Simulation summary

BSE on r²SCAN run on CuSi4O8N2Cl (space group P21/m, monoclinic), element: N finished: depth of the N K edge's first peak under the conduction band by the Bethe-Salpeter equation = 4.4 eV, linear dichroism of the N K edge = 16.25 Mb
BSE on r²SCAN run on ammonium hexafluorosilicate ((NH4)2SiF6) (space group I4/m, tetragonal), element: N finished: depth of the N K edge's first peak under the conduction band by the Bethe-Salpeter equation = 2.4 eV, linear dichroism of the N K edge = 2.65 Mb